DFT results

compound	functional	Hirshfeld atomic charge of tantalum in product 1 [e]	new C–H bond length in the second product [Å]	MBO of the newly formed C–H bond in product 2	C Hirshfeld charge (product 2) [e]
gas-phase abstraction TaH3Cp2 + CH3 → TaH2Cp2 + CH4	ωB97X-D3(BJ)	0.26	1.10	1.00	-0.17